Simulation summary

Within AM05, CuNi2In in #63 (remark: doubtful: it includes the strain energy of another functional's geometry) is found to have an excess enthalpy over a mechanical mixture of P63/mmc Cu3In and P63/mmc Ni3In of -27.72 meV atom⁻¹.